Computed values

HSE06@PBE run on Ga2AlSb2As (space group Cm) finished: calculated E_gap = 0.71 eV
DFT-PBEsol run on SnSi2Ge3 (space group P3m1), (11-20) surface, 8.1 Å film, hydrogen-capped finished: excess energy per unit surface area vs. the bulk and free H2 molecules = 0.210 J/m2
PBE+rVV10L run on MoNiSi (space group #216), (110) slab, 9.9 Å slab finished: calculated E_gap = 0.00 eV
DFT-PBE run on Co2NiSi6 (space group #164), (11-20) slab, 5.7 Å slab finished: specific surface energy = 1.61 J/m2
DFT (r2SCAN) run on InGaAsBi (space group R3m), (11-20) surface, 8.8 Å film finished: EA = 3.82 eV
EAM (force field) run on FeNi (space group #187), (11-20) slab, 5.0 Å slab finished: specific surface energy = 1.82 J/m2
DFT (r2SCAN) run on Ga3Al2P5 (space group R3m), (11-20) surface, 3.9 Å film finished: ionization energy = 5.98 eV
SevenNet-0 (machine-learned potential) run on AgMg2 (space group #139) (remark: without LO-TO splitting) finished: maximum zone-center phonon frequency (no LO-TO splitting) = 233 cm^-1